r²SCAN predicts that a Ga vacancy near the interface of SiO2 on the polar faces of GaN (0.6 Å into the GaN from interface 1, the Ga face, (0001), of GaN against SiO2, at a site bonded to 3 N + 1 O) (remark: one site in one model; includes a wider rearrangement of the stack; not converged with the cell's size; the same calculation in HSE06 missed its lab check) has a Fermi level position above the GaN VBM where the stable charge state changes between +3 and +1 of 0.45 eV.